DFT results

Within LDA, the (001) facet of rock-salt CTa [Fm-3m, cubic] (9.0 Å film) is found to have a density of states within about 0.2 eV of the Fermi level of 0.304 states/eV per atom.
The (100) facet of SiSnTi2 [Pmn21, orthorhombic] (3.8 Å film) was studied in PBE, where its density of states within about 0.2 eV of the Fermi level equals 0.971 states/eV per atom.
Within PBEsol, the (010) surface of CoNiRu [Imm2] (5.3 Å film) is found to have a density of states within about 0.2 eV of the Fermi level of 1.774 states/eV per atom.
Within LDA, a thin (100)-oriented layer of TaW (about 8 Å thick, with Mo for the outermost Ta) is found to have a density of states within about 0.2 eV of the Fermi level of 1.199 states/eV per atom.
Within r2SCAN, the (001) facet of rock-salt CZr [Fm-3m, cubic] (11.8 Å film) is found to have a density of states within about 0.2 eV of the Fermi level of 0.143 states/eV per atom.
Within PBE, a thin (110)-oriented layer of OZn (about 10 Å thick, with Cu for the outermost Zn) is found to have a density of states within about 0.2 eV of the Fermi level of 0.331 states/eV per atom, a spin polarisation near the Fermi level of 1.70 % and a largest spin moment on one atom of 0.423 μB.
The (100) surface of Ru2PSb [Pmn21] (4.7 Å film) was studied in r2SCAN, where its density of states within about 0.2 eV of the Fermi level equals 0.875 states/eV per atom.
The (110) facet of B20 NiSi (9.6 Å film) was studied in AM05, where its density of states within about 0.2 eV of the Fermi level equals 0.406 states/eV per atom.